First-principles data

When Zn2HfSiO6 (R3) is calculated with Hartree-Fock (remark: doubtful: it includes the strain energy of another functional's geometry), the energy of mixing from ZnHfO3 and ZnSiO3 in the R3c structure is 9.258 meV/atom.